* Al3Ga2TlAs6 (P3m1): r2SCAN enthalpy of formation -0.42 eV/atom
* AgLaTe2 (P212121): r2SCAN enthalpy of formation -1.18 eV/atom
* CuPt2Y (I4/mmm): LDA enthalpy of formation -0.76 eV/atom
* Mo2ZrSe8 (C2/m): rVV10 enthalpy of formation -0.34 eV/atom
* InLi2BS4 (I-4): r2SCAN enthalpy of formation -1.02 eV/atom
* Ga2Mg (R-3m): LDA enthalpy of formation 0.02 eV/atom; vs observed: Ga2Mg (phase not stated): formation enthalpy -34.2 kJ/mol, or -0.11815 eV/atom (referred to solid Mg and solid Ga)
* Al3AgTi2 (R-3m): SevenNet-0 (machine-learned potential) enthalpy of formation -0.31 eV/atom
* Ag2PdF6 (P-31m): vdW-DF3-opt1 enthalpy of formation -1.28 eV/atom
* MoTa2Ti (P4/mmm): RPA@r²SCAN (remark: doubtful: it includes the strain energy of another functional's geometry) enthalpy of formation -0.03 eV/atom
* Sc2Rh4ZnGa (P4/mmm): r2SCAN enthalpy of formation -0.95 eV/atom
* RuTa2N (P-6m2): PBEsol enthalpy of formation -0.54 eV/atom
* NbSe (P63/mmc): PBEsol enthalpy of formation -0.67 eV/atom
* ordered Cd0.25Hg0.75Te (R3m): PET-OMAD-S (machine-learned potential) enthalpy of formation -0.19 eV/atom
* BaGeF (R-3m): HSE06 enthalpy of formation -2.25 eV/atom
* Sr4PbS5 (I4/mmm): PET-OMAD-S (machine-learned potential) enthalpy of formation -1.88 eV/atom
* RbNaCu2Se2 (P-3m1): HSE06 (remark: doubtful: it includes the strain energy of another functional's geometry) enthalpy of formation -0.79 eV/atom